DFT results

A sheet of VCr2SeSTe4 was studied in GGA-PBEsol (remark: not the ground state; doubtful), where its WF equals 4.9 eV.
Within GGA-PBEsol, Sn2GeSi9 (Cm) is found to have a Voigt–Reuss–Hill shear modulus of 50.82 GPa, a Young's modulus (Voigt–Reuss–Hill average) of 125.5 GPa, a largest normal-mode wavenumber at the simulation cell's Brillouin-zone center of 468.8 cm⁻¹, a ΔH$_{mix}$ relative to GeSi$_{3}$ (R3m) and SnSi$_{3}$ (R3m) of 0.010 meV per atom, a Poisson's ratio (Voigt–Reuss–Hill average) of 0.234 and a Vickers hardness (empirical model) of 7.674 GPa.
Within GGA-PBE, a neutral S vacancy in CuAlSSe (Cm) (under -2.25% of biaxial strain in the (11-20) plane (on the ordered crystal's own axes), 36-atom cell) is found to have a mean outward displacement of first-shell atoms from the defect site of -0.603 angstrom and a maximum displacement of a host atom from its unrelaxed position of 0.659 angstrom.
Within GGA-PBEsol, the (11-20) surface of SnSi5 (P3m1) (7.9 Å film, hydrogen-capped) is found to have an IP of 4.7 eV.
Within GGA-PBE, AgBiMo$_{2}$O$_{8}$ (I-4) is found to have a computed largest E$_{g}$ near the Fermi energy of 2.029 eV and a computed ε(lowest unoccupied) − ε(highest occupied) of 2.029 eV.
A (0 1 0) slab of Pb$_{6}$SSe$_{5}$ (C2/m) (19.7 Å film) was studied in GGA-PBE, where its IP equals 4.5 eV.
Within GGA-PBEsol, a (11-20)-cut slab of K$_{2}$PtC$_{2}$ (about 10 Å thick (on the ordered crystal's own axes)) is found to have a lattice parameter a of 5.181 angstrom, a b-axis lattice constant of 8.808 angstrom, an average nearest-neighbor distance of 2.023 angstrom and a z$_{max}$ − z$_{min}$ of the atomic positions of 7.668 angstrom.
The point defect Mn$_{\mathrm{Fe}}$ in alpha′-FeCo (1 in 16) was studied in PET-OMat-S (machine-learned potential), where its substitution energy equals -0.1 eV.
Within r²SCAN, a (11-20) slab of AgCoO$_{2}$ (R-3m) (7.1 Å film) (remark: doubtful: it includes the strain energy of another functional's geometry) is found to have a surface energy per unit area of 1.7 J/m².
Within r²SCAN, a (11-20) slab of CaMn$_{2}$P$_{2}$ (P-3m1) (7.5 Å film) is found to have an electronic DOS in a window of about ±0.2 eV centered on the Fermi energy of 0.628 states/eV per atom, a degree of spin polarisation around E$_{F}$ of -8.50 % and a largest atomic spin magnetic moment of 3.283 μ_B.
Si3GeSn2 (P3m1) was studied in GGA-PBE, where its E$_{f}$ equals 0.1 eV per atom.
Within r2SCAN+D3(BJ), a two-dimensional crystal of WMoS$_{2}$Te$_{2}$ (Cm) (2 layers) (remark: doubtful) is found to have a WF of 3.3 eV.
ordered Hf$_{0.5}$Zr$_{0.5}$N (P-6m2) was studied in PET-MAD-S 1.6 (machine-learned potential), where its lowest zone-center optical phonon frequency (negative if imaginary) equals 154.3 cm⁻¹.
Within LDA, Cd$_{4}$Se$_{2}$STe (Pm) (remark: doubtful: the gap is so narrow that the bands may be inverted) is found to have a hole conductivity effective mass (directional harmonic mean) of 0.109 mₑ.
In$_{6}$GaB$_{2}$Al$_{3}$Sb$_{12}$ (P1) was studied in MACE-MPA-0 (machine-learned potential), where its atomic volume equals 31 Å³ per atom.
A (11-20) slab of ordered AlP$_{0.6}$Sb$_{0.4}$ (R3m) (8.2 Å film) was studied in PET-MAD-S 1.6 (machine-learned potential), where its surface energy per unit area equals 0.7 J/m².